compound  space group  system  method  remark  result
cubic cobalt disilicide  Fm-3m, No. 225  fluorite lattice, stretched by the same strain in all directions in the (100) plane, thickness free to change  RPBE  past the first instability in r2SCAN  mean in-plane Cauchy stress at a biaxial strain of 14% 23.0 GPa; mean in-plane Cauchy stress at a biaxial strain of 16% 24.7 GPa; mean in-plane Cauchy stress at a biaxial strain of 18% 26.1 GPa; mean in-plane Cauchy stress at a biaxial strain of 20% 27.0 GPa; mean in-plane Cauchy stress at a biaxial strain of 22% 27.6 GPa; mean in-plane Cauchy stress at a biaxial strain of 24% 27.7 GPa
hexagonal silicon nitride  P63/m, No. 176  structure type: β-Si3N4, biaxial loading, εxx = εyy > 0, σzz = 0, z ⊥ (0001)  DFT-r2SCAN  -  mean in-plane Cauchy stress at a biaxial strain of 12% 45.1 GPa; mean in-plane Cauchy stress at a biaxial strain of 12.8% 45.4 GPa; mean in-plane Cauchy stress at a biaxial strain of 14% 44.9 GPa; mean in-plane Cauchy stress at a biaxial strain of 16% 33.8 GPa
rhombohedral alumina  R-3c, No. 167  corundum prototype, stretched to equal strain along both in-plane axes of (10-10), perpendicular strain optimized  RPBE  -  mean in-plane Cauchy stress at a biaxial strain of 0.8% 3.61 GPa; mean in-plane Cauchy stress at a biaxial strain of 2% 8.62 GPa; mean in-plane Cauchy stress at a biaxial strain of 4% 15.9 GPa; mean in-plane Cauchy stress at a biaxial strain of 6% 21.7 GPa; mean in-plane Cauchy stress at a biaxial strain of 8% 26.0 GPa
hexagonal gallium nitride  P63mc, No. 186  B4 structure, biaxial tension with εxx = εyy and σzz = 0, z ⊥ (10-10)  DFT-r2SCAN  -  mean in-plane Cauchy stress at a biaxial strain of 12% 31.5 GPa